DFT results

orthorhombic BaCa3O4 (Cmmm) by MS-PBEl => formation energy -2.71 eV per atom
monoclinic FeBi2F8 (C2/m) by HSE06 hybrid DFT => formation energy -2.48 eV per atom